First-principles data

When the $\mathrm{Ga_{N}}$ defect in α-gallium nitride (total magnetic moment 2 μB for q = +2 and 3 μB for q = +1) is calculated with HSE06 + one-dimensional multiphonon theory (remark: the carrier changes its orbital on the way; from an extrapolated curve; such values missed their lab check badly, and real capture can be far faster), the direct nonradiative multiphonon hole capture cross section at T = 300 K, initial charge state +1 is 9.8e-21 cm², the direct nonradiative multiphonon hole capture cross section at T = 150 K, initial charge state +1 is 1e-21 cm², the direct nonradiative multiphonon hole capture cross section at T = 450 K, initial charge state +1 is 3.6e-20 cm², the direct multiphonon hole capture coefficient at 300 K for the defect in charge state +1 is 9.8e-14 cm³/s and the E$_a$(σ$_p$) near 300 K, q = +1 before capture is 0.08 eV.
We ran r²SCAN + one-dimensional multiphonon theory with HSE06 coupling on Ta on Hf's site in HfO2 (Pca21) (net spin 1 μB at charge 0 and 2 μB at charge -1) (remark: such values missed their lab check badly, and real capture can be far faster) and found that its electron capture cross-section σ$_n$ at 300 K via direct multiphonon emission, defect charge q = 0 before capture is 6e-15 cm².
When Sb on Si's site in β-Si3N4 (P63/m) (net spin 0 μB at charge +1 and 1 μB at charge 0) is calculated with r²SCAN + one-dimensional multiphonon theory with HSE06 coupling (remark: one charge is never the lowest (negative U); such values missed their lab check badly, and real capture can be far faster), the direct nonradiative multiphonon hole capture cross section at T = 300 K, initial charge state 0 is 1.5e-19 cm².
We ran HSE06 + one-dimensional multiphonon theory on the $\mathrm{Si_{i}}$ defect in 4H-silicon carbide (total spin moment of 0 μB in the +4 charge state and 1 μB in the +3 charge state, with a metastable structure in the +3 charge state) (remark: one charge is never the lowest (negative U); an unsure charge correction; from an extrapolated curve; other routes probably dominate; such values missed their lab check badly, and real capture can be far faster) and found that its electron capture cross-section σ$_n$ at 300 K via direct multiphonon emission, defect charge q = +4 before capture is 1.7e-18 cm², its electron capture cross-section σ$_n$ at 150 K via direct multiphonon emission, defect charge q = +4 before capture is 2.3e-18 cm², its electron capture cross-section σ$_n$ at 450 K via direct multiphonon emission, defect charge q = +4 before capture is 2.4e-18 cm², its C$_n$ (300 K, direct multiphonon capture, defect charge q = +4 before capture) is 3.3e-11 cm³/s and its activation energy of the electron capture cross-section near 300 K, charge state +4 is 0.01 eV.